## monoclinic Sn3Si3Ge8 in #8
MACE-MPA-0 (machine-learned potential) results
energy of mixing from Sn3Ge4 and Si3Ge4 in the C2/m structure: 23.32 meV/atom